Calculated properties

Meep, on r2SCAN with the gap of G₀W₀@r2SCAN run on Bi2SnS4 in Pnma, gap: G0W0, wavelength: 365, period: 100, width: 30, height: 150 finished: wire-grid PER at 365 nm = 54.9 dB, wire-grid polarizer transmittance at 365 nm = 56 %
HSE06 run on Sr16Al8Ta3Nb5O48 in P4/mmm finished: ρ_calc = 6.00 g cm⁻³, energy above the convex hull of competing phases = 0 meV per atom
rev-vdW-DF2 run on BaMgGe in P4/nmm finished: net magnetic moment μ = 0.0 Bohr magnetons per atom
HSE06+D3 run on HgP4 in R-3m finished: atomic volume = 21 Å^3/atom
r²SCAN run on Ba4LaO5 in I4 finished: atomic volume = 20 Å^3/atom
r2SCAN with spin-orbit coupling, by independent particles and with the shift to HSE06's gap run on K2CuCdSiAs3 in Pm, gap: HSE06, wavelength: 589, thickness: 500 finished: difference in optical absorption threshold between polarizations including spin-orbit interaction = 1.64 eV, α at 589 nm with spin–orbit interaction = 25.03 per μm, upper limit of solar power conversion efficiency (PCE) for a 500 nm film with SOC included = 19.9 %, electronic part of the relative permittivity at the IPA level with spin-orbit effects = 8.62
HSE06 run on As2Te2Se in P21/c finished: computed min. direct gap = 1.15 eV
r2SCAN+rVV10 run on (11-20) AgGe2SbTe4 surface in R3m finished: surface energy = 0.5 J m⁻²
AMSET without the carriers' screening of phonons (r2SCAN's bands fitted to HSE06's, with spin-orbit coupling) run on Tl2Ni2O7 in C2 finished: μ_e (AMSET, 900 K) = 1 cm²/Vs, peak n-type thermoelectric power factor S²σ at 900 K from AMSET = 4.9 μW/(cm K²), AMSET-predicted Seebeck coefficient α at 900 K for 10¹⁹ cm⁻³ electron doping = -546 μV K⁻¹, peak n-type ZT at 900 K with an assumed lattice thermal conductivity = 0.39, AMSET electron mobility along the second-best axis at 900 K = 1 cm²/Vs, intrinsic electron–polar-phonon scattering rate at 900 K = 646.4 per ps
HSE06 run on CsGe8H in P2/m finished: computed band-gap energy = 0.9 eV
r²SCAN run on IrTeSe in Pnma finished: bulk modulus K = 99 GPa
HSE06+D3 run on Ge2Sb2Te2S3 in P-3m1 finished: ΔH_f = -0.2 eV atom⁻¹
r2SCAN's bands fitted to HSE06's (with spin-orbit coupling) run on Ca7Sn2Bi2 in R-3m, temperature: 900, bands: hse06, doping: 19 finished: signed HSE06+SOC energy gap of the underlying bands (negative = overlap) = 0.93 eV
linear response in r2SCAN run on Mg6GaSi2 in P-3m1, spin-orbit: if heavy finished: electron-phonon interaction constant λ = 0.23
r²SCAN run on Ti2MoB in Cmcm finished: atomic volume = 13 Å^3/atom
r²SCAN run on HfW2O8 in P2 finished: atomic volume = 13 Å^3/atom
r²SCAN run on (100) ZnHfN2 surface in Pna21 finished: surface energy = 1.8 J m⁻²
Boltzmann equation in PET-MAD, on a structure that the potential relaxed and DFT didn't run on MgTiO3 in R-3, temperature: 300 finished: mean phonon thermal conductivity κ_ph at 300 K from the Peierls-Boltzmann equation with a learned interatomic potential = 12.43 W/m-K, phonon thermal conductivity in the direction of highest conductivity at 300 K from Boltzmann transport calculations with an ML potential = 12.49 W/m-K, κ_L along the lowest-κ direction at 300 K (MLIP, BTE) = 12.40 W/m-K, highest-to-lowest directional ratio of lattice thermal conductivity κ_l at 300 K obtained by solving the BTE with a machine learning potential (MLP) = 1.01, isotopically pure mean κ_L at 300 K (MLIP, BTE) = 12.57 W/m-K, avg. phonon linewidth/frequency (300 K, BTE, ML potential) = 1.78 % [expt.: thermal conductivity = 6.7 W/(m K) (ceramic, 298 K, 1.7% porosity)]
r²SCAN run on calcium dichromate in P21 finished: ΔH_f = -2.2 eV atom⁻¹
r²SCAN run on (100) NaAuSn2Cl6 surface in Pa-3 finished: surface energy = 0.1 J m⁻²
r²SCAN run on Zr2ZnO in P63/mmc finished: ρ_calc = 6.83 g cm⁻³, energy above the convex hull of competing phases = 240 meV per atom, cohesive energy per atom = 5.30 eV atom⁻¹, DOS(E_F) = 0.36 per eV per atom
HSE06 with spin-orbit coupling where it matters, at 300 K run on Ca9Zr5Sn4N18 in C2/m, carriers: electrons finished: conduction-band DOS effective mass from HSE06 = 1.09 m0
r²SCAN run on (110) PdTi3O7 surface in P21/m finished: surface energy = 0.6 J m⁻²
r²SCAN run on DyFeB4 in P4/mmm finished: bulk modulus K = 200 GPa